Simulation summary

Calculations on monoclinic ordered Mg$_{0.5}$Zn$_{0.5}$CN$_2$ (P2/m, monoclinic) with r²SCAN yield a ΔE$_{mix}$ vs. R-3m MgCN$_2$ and R-3m ZnCN$_2$ of 0.933 meV atom⁻¹.